[GGA-PBEsol] RuIr3Co4 (C2/m), spins parallel: maximum site-projected spin moment = 1.220 μB, N(E) within ~0.4 eV of E_F = 1.385 states/eV per atom, spin polarization near the Fermi level = -8.09 %